Calculations on the exchange reaction InF3(g) + Zn(C2H5)2(g) → In(C2H5)F2(g) + Zn(C2H5)F(g) with ωB97M-V//ωB97X-D3(BJ) (remark: not checked against measurements) yield an enthalpy change from reactants to products at 298 K of -84.4 kJ/mol, a reaction free energy ΔG at 100 °C and 1 bar of -86.4 kJ/mol, a reaction free energy ΔG at 200 °C and 1 bar of -86.9 kJ/mol, a reaction free energy ΔG at 300 °C and 1 bar of -87.4 kJ/mol and a reaction free energy ΔG at 400 °C and 1 bar of -87.9 kJ/mol.
With HSE06 on r2SCAN geometries, we obtain for β-phase Ga2O3 (C2/m) at a doping level of 1.6×10²¹ cm⁻³ (Ce substituting for 4.17% of the Ga atoms) (ordered array of neutral impurities, 6 nearest-neighbor O, pure host's r2SCAN lattice, local symmetry Cs, spin-orbit coupling neglected) (remark: not checked against measurements) a CBM weight on Ce of 0.8 % and a spin splitting at the bottom of the conduction band (E_minority − E_majority) of 0.000 eV.
Calculations on an interstitial O2 molecule in amorphous In-Ga-Zn oxide (In:Ga:Zn = 2:1:3) (at a site beside a void where it rests at charge 0 as a triplet O2 molecule, with O bonded to no metal, and O bonded to no metal, Fermi level at the conduction band minimum, against O2 gas) with DD-PBE0 (remark: a learned potential made the glass; not checked against measurements, and a related check on crystals missed; without dispersion; one site in one model) yield a formation energy at charge 0 of 0.73 eV, a formation energy at charge -1 of 0.22 eV and a formation energy at charge -2 of -0.70 eV.
With transition-state theory on ωB97M-V//PBE0-D3(BJ), we obtain for the gas-phase reaction BBr3 + NH3 → BBr2(NH2) + HBr (remark: not checked against measurements; the barrier from the reactants' complex may be much higher) a log10 of the rate per molecule in s⁻¹ at a co-reactant partial pressure of 100 Pa and 200 °C of 2.2, a log10 of the rate per molecule in s⁻¹ at a co-reactant partial pressure of 100 Pa and 300 °C of 2.3 and a log10 of the rate per molecule in s⁻¹ at a co-reactant partial pressure of 100 Pa and 400 °C of 2.3.